DFT results

| crystal | symmetry | theory | result | lab value |
|---|---|---|---|---|
| indium bismuth arsenide (In₈BiAs₇) | No. 216 | DFT (PBEsol) | mass per unit volume 5.85 g/cm^3; energy relative to competing phases 31 meV atom⁻¹; N(E_F) 0.01 per eV per atom | - |
| thallium nickel sulfide (TlNiS) | No. 88 | r2SCAN+rVV10 | mass per unit volume 8.42 g/cm^3; energy relative to competing phases 69 meV atom⁻¹; E_coh per atom 3.78 eV atom⁻¹; N(E_F) 0.29 per eV per atom | - |
| alpha-nickel sulphide | No. 194 | DFT (r2SCAN) | mass per unit volume 5.37 g/cm^3; energy relative to competing phases -24 meV atom⁻¹; E_coh per atom 4.29 eV atom⁻¹ | density = 5.5 g/cm³ (NiAs type); NiS (millerite, R3m): cohesive energy = 4.12 eV per atom |
| nickel germanide (Ni₅Ge) | No. 67 | DFT (r2SCAN) | mass per unit volume 9.32 g/cm^3; energy relative to competing phases 41 meV atom⁻¹; E_coh per atom 4.65 eV atom⁻¹; N(E_F) 0.95 per eV per atom | - |
| CaSi₇P₁₀ | No. 1 | DFT (r2SCAN) | mass per unit volume 2.49 g/cm^3; energy relative to competing phases 23 meV atom⁻¹; E_coh per atom 4.12 eV atom⁻¹ | - |
| Ta-Co compound Ta₄Co₃ | No. 191 | r2SCAN+rVV10 | mass per unit volume 14.78 g/cm^3; energy relative to competing phases 96 meV atom⁻¹; E_coh per atom 7.01 eV atom⁻¹; N(E_F) 0.96 per eV per atom | - |
| GdMg | P4/mmm | DFT (r2SCAN) | mass per unit volume 5.33 g/cm^3; energy relative to competing phases -6 meV atom⁻¹; E_coh per atom 2.96 eV atom⁻¹; N(E_F) 0.72 per eV per atom | GdMg (CsCl type, Pm-3m): density = 5.442 g/cm³ (powder, 302 K, X-ray diffraction) |
| Zr4AsTe5 | C2/m | r2SCAN+rVV10 | mass per unit volume 6.57 g/cm^3; energy relative to competing phases 23 meV atom⁻¹; E_coh per atom 5.06 eV atom⁻¹; N(E_F) 0.37 per eV per atom | - |
| Ti2RuIr | Fm-3m | r2SCAN+rVV10 | mass per unit volume 11.16 g/cm^3; E_coh per atom 6.89 eV atom⁻¹; N(E_F) 0.941 per eV per atom | - |
| ilmenite-type TiSnO₃ | No. 148 | r2SCAN+rVV10 | mass per unit volume 4.69 g/cm^3; energy relative to competing phases 24 meV atom⁻¹; E_coh per atom 5.95 eV atom⁻¹ | - |
| Hf-Ni-Al compound Hf₆NiAl₂ | No. 189 | DFT (r2SCAN) | mass per unit volume 11.22 g/cm^3; energy relative to competing phases -25 meV atom⁻¹; E_coh per atom 5.92 eV atom⁻¹; N(E_F) 0.80 per eV per atom | - |
| LiNd(SO₄)₂ | No. 2 | DFT (r2SCAN) | mass per unit volume 3.81 g/cm^3; energy relative to competing phases 14 meV atom⁻¹ | LiNd(SO4)2 (β): density = 3.41 g/cm³ (powder, 298 K, X-ray density, X-ray diffraction) |
| Zr-Ti-Sn compound ZrTi₆Sn₄ | No. 194 | r2SCAN+rVV10 | mass per unit volume 6.65 g/cm^3; energy relative to competing phases 59 meV atom⁻¹; E_coh per atom 4.91 eV atom⁻¹; N(E_F) 0.57 per eV per atom | - |
| tantalum germanide (TaGe) | No. 198 | DFT (PBEsol) | mass per unit volume 12.82 g/cm^3; energy relative to competing phases 12 meV atom⁻¹; N(E_F) 0.33 per eV per atom | - |
| PtGa₃(NO₂)₄(NO₃)₁₆ | No. 5 | r2SCAN+rVV10 | mass per unit volume 2.75 g/cm^3; energy relative to competing phases 29 meV atom⁻¹; E_coh per atom 3.77 eV atom⁻¹ | - |
| manganese gallium nitride | No. 166 | revTPSS | mass per unit volume 7.65 g/cm^3; N(E_F) 0.55 per eV per atom | - |